Calculated properties

MoSi5C6 [P3m1] was studied in HSE06, where its lowest Γ-point phonon frequency excluding acoustic modes (imaginary reported as negative) equals 100.1 cm^-1.

Within PET-OMat-S+D3(BJ) (machine-learned potential), Be3HgZn2Te6 [P3m1] is found to have a lowest Γ-point phonon frequency excluding acoustic modes (imaginary reported as negative) of 18.52 cm^-1.

Within HSE06, open-framework Si (Si24) [Cmcm] (+0.8% strain applied along the [010] axis) is found to have a lowest Γ-point phonon frequency excluding acoustic modes (imaginary reported as negative) of 61.70 cm^-1.

PbGe8Si3 [P3m1] (+0.75% shear strain between [1-100] and [11-20]) was studied in r²SCAN, where its lowest Γ-point phonon frequency excluding acoustic modes (imaginary reported as negative) equals 33.61 cm^-1.

Ti5VNiPd [Pmm2] (+3% equibiaxial strain in (100)) was studied in PBEsol, where its lowest Γ-point phonon frequency excluding acoustic modes (imaginary reported as negative) equals 137.1 cm^-1.

Within r²SCAN, hexagonal InGaO3 (+0.8% equibiaxial strain in (11-20)) is found to have a lowest Γ-point phonon frequency excluding acoustic modes (imaginary reported as negative) of 85.02 cm^-1, an average lattice thermal conductivity at 300 K of 22.17 W/(m K), a lattice thermal conductivity perpendicular to the c axis at 300 K of 23.60 W/(m K), a lattice thermal conductivity κL along c at 300 K of 19.31 W/(m K) and an average lattice thermal conductivity of the isotopically pure crystal at 300 K of 22.27 W/(m K).

Within r²SCAN, Rb2HfCl2I4 [C2/m] (+0.5% strain applied along the [100] axis) is found to have a lowest Γ-point phonon frequency excluding acoustic modes (imaginary reported as negative) of 10.55 cm^-1.

Within PET-MAD-S 1.6+D3(BJ) (machine-learned potential), AsSeCl [C2/m] is found to have a lowest Γ-point phonon frequency excluding acoustic modes (imaginary reported as negative) of 57.36 cm^-1.

Within EAM (force field), Cu3Ni2 [C2/m] (on the lattice of Mo3Ni2) is found to have a lowest Γ-point phonon frequency excluding acoustic modes (imaginary reported as negative) of 53.92 cm^-1.

C54 TiSi2 (+2.4% uniaxial deformation along [100], cell otherwise fixed) was studied in HSEsol, where its lowest Γ-point phonon frequency excluding acoustic modes (imaginary reported as negative) equals 182.8 cm^-1.

RbAuS2 [P4/mbm] was studied in r²SCAN, where its lowest Γ-point phonon frequency excluding acoustic modes (imaginary reported as negative) equals 28.49 cm^-1, its average lattice thermal conductivity at 300 K equals 4.136 W/(m K), its lattice thermal conductivity perpendicular to the c axis at 300 K equals 1.029 W/(m K), its lattice thermal conductivity κL along c at 300 K equals 10.35 W/(m K) and its average lattice thermal conductivity of the isotopically pure crystal at 300 K equals 4.177 W/(m K).

Within PBEsol, MgCd2S3 [I-4m2] (+0.5% uniaxial strain along [001]) is found to have a lowest Γ-point phonon frequency excluding acoustic modes (imaginary reported as negative) of 49.23 cm^-1, an average lattice thermal conductivity at 300 K of 9.399 W/(m K), a lattice thermal conductivity perpendicular to the c axis at 300 K of 10.26 W/(m K) and an average lattice thermal conductivity of the isotopically pure crystal at 300 K of 9.667 W/(m K).